First-principles data

Task: estimate the r2SCAN meta-GGA result for the (001) surface of LaAu6 (C2/c) (8.9 Å film).
Answer: specific surface energy 0.91 J/m^2

Q: What does DFT (PBEsol) give for the (110) surface of Sc3VRu4 (P4/mmm) (4.4 Å film)?
A: The specific surface energy is 2.14 J/m^2.

Q: What does r2SCAN meta-GGA give for a (0001) slab of Mg2Ga (P63/mmc) (21.6 Å film)?
A: The specific surface energy is 0.64 J/m^2.

Q: What does r2SCAN meta-GGA give for a (100) slab of SrNiSiN (P4/nmm) (5.6 Å film)?
A: The specific surface energy is 1.44 J/m^2.

Q: What does HSE06 hybrid DFT give for the (100) surface of Y3Co (Pnma) (6.9 Å film) (remark: doubtful: it includes the strain energy of another functional's geometry)?
A: The specific surface energy is 1.08 J/m^2.

Q: What does PET-OMat-S (machine-learned potential) give for a (100) slab of VPd (P4/nmm) (13.8 Å film)?
A: The specific surface energy is 1.92 J/m^2.

Q: What does HSE06 hybrid DFT give for a (010) slab of Ca3Pt4Si2 (C2/m) (6.4 Å film) (remark: doubtful: it includes the strain energy of another functional's geometry)?
A: The specific surface energy is 1.09 J/m^2.

Q: What does PET-OMat-S+D3(BJ) (machine-learned potential) give for the (11-20) surface of BaCaAs2 (P-6m2) (14.2 Å film)?
A: The specific surface energy is 0.85 J/m^2.